Calculations on MgP₂O₆ (magnesium metaphosphate) (No. 15) with r²SCAN+rVV10 (remark: without LO-TO splitting) yield a highest optical phonon frequency at Γ of 1351 cm^-1.
With r2SCAN, we obtain for Sr3GeS4 (R3m) an electron density-of-states effective mass of 0.31 mₑ, an electron effective mass in the lightest direction of 0.25 mₑ, a m*e along the heaviest axis of 0.38 mₑ, an energy separation to the next conduction band at the CBM of 0.73 eV, a m*_DOS,h of 0.42 mₑ and a hole effective mass in the lightest direction of 0.34 mₑ.
With r2SCAN, we obtain for NaZrReH6 (F-43m) a net magnetization of 0.0 μB/atom.
Calculations on LiWO₃(OH)·H₂O (No. 1) with r²SCAN+rVV10 yield a mass density of 4.83 g/cm^3 and a cohesive energy per atom of 4.89 eV/atom.